crystal & case & functional & remark & result \\
\hline
InGaZnO4 (amorphous, low density, 5.24 g/cm³) & In atom (bonded to 6 O; 3.91 Å from the defect) at an O vacancy (charge 0; the missing O was bonded to 1 In, 1 Ga and 2 Zn; nearest metals Ga at 1.5 Å, In at 1.9 Å, Zn at 2.4 Å, Zn at 2.5 Å and Zn at 3.6 Å) & DFT (r2SCAN) & such values missed their lab check, which had only other elements; a learned potential made the glass & nuclear quadrupole interaction constant C_Q(¹¹⁵In) -260 MHz; asymmetry ηQ of the quadrupole coupling tensor 0.78 \\
amorphous multicomponent oxide with In, Ga and Zn cations in a mole ratio of 1:1:4 & In atom (bonded to 6 O; 3.87 Å from the defect) at an O vacancy (charge 0; the missing O was bonded to 1 In and 3 Zn; nearest metals Zn at 1.5 Å, Zn at 1.7 Å, In at 1.9 Å, Zn at 2.5 Å and Zn at 3.6 Å) & DFT (r2SCAN) & such values missed their lab check, which had only other elements; a learned potential made the glass & nuclear quadrupole interaction constant C_Q(¹¹⁵In) 103 MHz; asymmetry ηQ of the quadrupole coupling tensor 0.59 \\
amorphous In-Ga-Zn oxide (In:Ga:Zn = 5:1:3) & In atom (bonded to 5 O at 2.00 to 2.25 Å), defect-free, quenched sample 2 & DFT (r2SCAN) & such values missed their lab check, which had only other elements; a learned potential made the glass & nuclear quadrupole interaction constant C_Q(¹¹⁵In) -177 MHz; asymmetry ηQ of the quadrupole coupling tensor 0.87 \\
amorphous multicomponent oxide with In, Ga and Zn cations in a mole ratio of 2:2:1 & In atom (bonded to 6 O; to 5 O without the defect; 2.86 Å from the defect) at interstitial H (charge -1; as a hydroxyl; nearest metals Ga at 2.7 Å, In at 2.7 Å, In at 2.8 Å, In at 2.9 Å and In at 3.1 Å) & HSE06 on r²SCAN geometries & such values missed their lab check, which had only other elements; a learned potential made the glass; metals trap two of the electrons, and in HSE06 such forms are almost never as stable as charge +1 & nuclear quadrupole interaction constant C_Q(¹¹⁵In) -217 MHz \\
amorphous multicomponent oxide with In, Ga and Zn cations in a mole ratio of 2:1:2 & In atom (bonded to 6 O at 2.08 to 2.40 Å), defect-free, melt-quenched sample 2 & r²SCAN with semicore states & such values missed their lab check, which had only other elements; a learned potential made the glass & nuclear quadrupole interaction constant C_Q(¹¹⁵In) 268 MHz \\
amorphous InGaO_x (In/Ga = 1/1) & In atom (bonded to 5 O; 3.34 Å from the defect) at interstitial H (charge -1; as H on metal; nearest metals Ga at 1.7 Å, In at 2.0 Å, Ga at 3.3 Å, In at 3.3 Å and In at 3.4 Å) & DFT (r2SCAN) & such values missed their lab check, which had only other elements; a learned potential made the glass; usually not the lowest form at this charge & nuclear quadrupole interaction constant C_Q(¹¹⁵In) -227 MHz; asymmetry ηQ of the quadrupole coupling tensor 0.30 \\
amorphous multicomponent oxide with In, Ga and Zn cations in a mole ratio of 3:2:1 & In atom (bonded to 6 O at 2.05 to 2.39 Å), defect-free, melt-quenched sample 1 & HSE06 on r²SCAN geometries & such values missed their lab check, which had only other elements; a learned potential made the glass & nuclear quadrupole interaction constant C_Q(¹¹⁵In) -232 MHz \\
amorphous multicomponent oxide with In, Ga and Zn cations in a mole ratio of 2:1:1 & In atom (bonded to 6 O at 2.09 to 2.41 Å), defect-free, melt-quenched sample 3 & r²SCAN with semicore states & such values missed their lab check, which had only other elements; a learned potential made the glass; the sign means little, as η is near 1 & nuclear quadrupole interaction constant C_Q(¹¹⁵In) -207 MHz \\
amorphous multicomponent oxide with In, Ga and Zn cations in a mole ratio of 4:2:3 & In atom (bonded to 4 O and 1 H; to 5 O without the defect; 2.08 Å from the defect) at an O vacancy holding one H (charge +1; as H on metal; the missing O was bonded to 3 In; nearest metals In at 2.1 Å, In at 2.2 Å, In at 2.4 Å, In at 3.1 Å and In at 3.2 Å) & LAK on r²SCAN geometries & such values missed their lab check, which had only other elements; a learned potential made the glass & nuclear quadrupole interaction constant C_Q(¹¹⁵In) 220 MHz \\
amorphous In2O3 & In atom (bonded to 5 O; 3.91 Å from the defect) at an O vacancy holding two H (charge +2; as one H on metal and a hydroxyl; the missing O was bonded to 4 In; nearest metals In at 2.0 Å, In at 2.1 Å, In at 2.7 Å, In at 2.8 Å and In at 3.8 Å) & DFT (r2SCAN) & such values missed their lab check, which had only other elements; a learned potential made the glass & nuclear quadrupole interaction constant C_Q(¹¹⁵In) 267 MHz; asymmetry ηQ of the quadrupole coupling tensor 0.47 \\
amorphous multicomponent oxide with In, Ga and Zn cations in a mole ratio of 4:1:1 & In atom (with a share of the trapped electrons; neighbours O at 2.15, 2.20, 2.26, 2.37 and 2.51 Å; nearest metal Ga at 2.81 Å; 1.71 Å from the defect) at an O vacancy holding one H (charge -1; as H on metal; the missing O was bonded to 3 In and 1 Zn; nearest metals Ga at 1.7 Å, In at 1.7 Å, In at 2.5 Å, In at 2.9 Å and Zn at 3.2 Å) & HSE06 on r²SCAN geometries & such values missed their lab check, which had only other elements; a learned potential made the glass; metals trap two of the electrons, and in HSE06 such forms are almost never as stable as charge +1 & nuclear quadrupole interaction constant C_Q(¹¹⁵In) -205 MHz; asymmetry ηQ of the quadrupole coupling tensor 0.31 \\
amorphous InGaO_x (In/Ga = 2/1) & In atom (neighbours O at 2.02, 2.09, 2.10, 2.19 and 2.29 Å; nearest metal In at 3.22 Å; 2.44 Å from the defect) at an O vacancy (charge +2; the missing O was bonded to 1 In and 2 Ga; nearest metals Ga at 2.1 Å, In at 2.4 Å, Ga at 2.6 Å, In at 3.3 Å and In at 3.3 Å) & DFT (r2SCAN) & such values missed their lab check, which had only other elements; a learned potential made the glass & nuclear quadrupole interaction constant C_Q(¹¹⁵In) -310 MHz; asymmetry ηQ of the quadrupole coupling tensor 0.51 \\
amorphous InZnO_x (In/Zn = 5/1) & In atom (bonded to 6 O; 3.84 Å from the defect) at an O vacancy (charge 0; the missing O was bonded to 4 In; nearest metals In at 2.1 Å, In at 2.2 Å, In at 2.6 Å, In at 2.7 Å and Zn at 3.3 Å) & DFT (r2SCAN) & such values missed their lab check, which had only other elements; a learned potential made the glass; the structure isn't a minimum in HSE06 & nuclear quadrupole interaction constant C_Q(¹¹⁵In) 190 MHz; asymmetry ηQ of the quadrupole coupling tensor 0.64 \\
amorphous multicomponent oxide with In, Ga and Zn cations in a mole ratio of 1:2:1 & In atom (bonded to 5 O; to 6 O without the defect; 3.79 Å from the defect) at an O vacancy (charge 0; the missing O was bonded to 3 In and 1 Ga; nearest metals In at 1.3 Å, Ga at 2.0 Å, In at 2.4 Å, In at 2.5 Å and Zn at 3.1 Å) & DFT (r2SCAN) & such values missed their lab check, which had only other elements; a learned potential made the glass & nuclear quadrupole interaction constant C_Q(¹¹⁵In) -234 MHz; asymmetry ηQ of the quadrupole coupling tensor 0.74 \\
amorphous InZnO_x (In/Zn = 1/3) & In atom (bonded to 5 O at 2.12 to 2.29 Å), defect-free, melt-quenched sample 2 & LAK on r²SCAN geometries & such values missed their lab check, which had only other elements; a learned potential made the glass & nuclear quadrupole interaction constant C_Q(¹¹⁵In) 269 MHz \\
amorphous In-Ga oxide (In:Ga = 1:2) & In atom (bonded to 6 O at 2.13 to 2.31 Å), defect-free, quenched sample 1 & r²SCAN with semicore states & such values missed their lab check, which had only other elements; a learned potential made the glass; the sign means little, as η is near 1 & nuclear quadrupole interaction constant C_Q(¹¹⁵In) -179 MHz \\
amorphous In-Ga-Zn oxide (In:Ga:Zn = 1:1:2) & In atom (bonded to 5 O; to 6 O without the defect; 2.22 Å from the defect) at an O vacancy (charge +2; the missing O was bonded to 2 In and 1 Ga; nearest metals In at 2.2 Å, Ga at 2.5 Å, In at 2.5 Å, Zn at 3.4 Å and In at 3.9 Å) & HSE06 on r²SCAN geometries & such values missed their lab check, which had only other elements; a learned potential made the glass; includes a lasting rearrangement of the glass & nuclear quadrupole interaction constant C_Q(¹¹⁵In) 202 MHz \\
amorphous multicomponent oxide with In, Ga and Zn cations in a mole ratio of 3:1:2 & In atom (bonded to 6 O; 3.87 Å from the defect) at an O vacancy (charge 0; the missing O was bonded to 3 In; nearest metals In at 1.8 Å, In at 1.8 Å, In at 2.1 Å, Ga at 3.6 Å and Zn at 3.7 Å) & HSE06 on r²SCAN geometries & such values missed their lab check, which had only other elements; a learned potential made the glass; the sign means little, as η is near 1 & nuclear quadrupole interaction constant C_Q(¹¹⁵In) -181 MHz \\
amorphous InGaO_x (In/Ga = 3/1) & In atom (bonded to 6 O at 2.09 to 2.35 Å), defect-free, melt-quenched sample 3 & HSE06 on r²SCAN geometries & such values missed their lab check, which had only other elements; a learned potential made the glass & nuclear quadrupole interaction constant C_Q(¹¹⁵In) 177 MHz \\
amorphous InGaO_x (In/Ga = 1/5) & In atom (bonded to 6 O; 3.70 Å from the defect) at an O vacancy holding one H (charge -1; as H on metal; the missing O was bonded to 3 Ga; nearest metals Ga at 1.6 Å, In at 1.8 Å, Ga at 2.1 Å, Ga at 3.1 Å and Ga at 3.4 Å) & LAK on r²SCAN geometries & such values missed their lab check, which had only other elements; a learned potential made the glass; metals trap two of the electrons, and in HSE06 such forms are almost never as stable as charge +1; the sign means little, as η is near 1 & nuclear quadrupole interaction constant C_Q(¹¹⁵In) 219 MHz \\